DFT results

Compound, Space group, Functional, Result
zirconium thallium carbide MAX phase, -, DFT-r2SCAN, Vzz at the Zr nucleus 4.62 ×10²¹ V/m²; (Vxx − Vyy)/Vzz at the Zr site 0.00; magnitude of the Zr quadrupole coupling constant 19.7 MHz; highest-frequency Zr NQR line 5.90 MHz; Vzz at the Tl nucleus -65.9 ×10²¹ V/m²; (Vxx − Vyy)/Vzz at the Tl site 0.00
Br2 F1 Tl1, C2/m, r2SCAN+rVV10, Vzz at the F nucleus 8.63 ×10²¹ V/m²; (Vxx − Vyy)/Vzz at the F site 0.97
Hf6 Pd1 Se2, P6̄2m, DFT-r2SCAN, Vzz at the Se nucleus -4.02 ×10²¹ V/m²; (Vxx − Vyy)/Vzz at the Se site 0.00
Pd2Cu5Si, Pbam, DFT-r2SCAN, Vzz at the Pd nucleus 5.12 ×10²¹ V/m²; (Vxx − Vyy)/Vzz at the Pd site 0.97; magnitude of the Pd quadrupole coupling constant 81.6 MHz; highest-frequency Pd NQR line 21.7 MHz; Vzz at the Si nucleus 2.69 ×10²¹ V/m²; (Vxx − Vyy)/Vzz at the Si site 0.69
CaMg4Sn3, P4/mmm, DFT-r2SCAN, Vzz at the Ca nucleus 0.40 ×10²¹ V/m²; (Vxx − Vyy)/Vzz at the Ca site 0.00; magnitude of the Ca quadrupole coupling constant 0.391 MHz; highest-frequency Ca NQR line 0.084 MHz; Vzz at the Mg nucleus 0.11 ×10²¹ V/m²; (Vxx − Vyy)/Vzz at the Mg site 0.32
Ta12 V1, R3̄m, DFT-r2SCAN, Vzz at the V nucleus 1.72 ×10²¹ V/m²; (Vxx − Vyy)/Vzz at the V site 0.00; magnitude of the V quadrupole coupling constant 2.16 MHz; highest-frequency V NQR line 0.462 MHz
Al7 Ga1 Sr2, P4̄m2, DFT-r2SCAN, Vzz at the Sr nucleus 1.64 ×10²¹ V/m²; (Vxx − Vyy)/Vzz at the Sr site 0.34; magnitude of the Sr quadrupole coupling constant 12.1 MHz; highest-frequency Sr NQR line 2.00 MHz; Vzz at the Ga nucleus -5.57 ×10²¹ V/m²; (Vxx − Vyy)/Vzz at the Ga site 0.00
Ag1 La1 Pd1 Sr1, Amm2, DFT-r2SCAN, Vzz at the Sr nucleus 1.92 ×10²¹ V/m²; (Vxx − Vyy)/Vzz at the Sr site 0.61; magnitude of the Sr quadrupole coupling constant 14.1 MHz; highest-frequency Sr NQR line 2.28 MHz; Vzz at the La nucleus 5.10 ×10²¹ V/m²; (Vxx − Vyy)/Vzz at the La site 0.46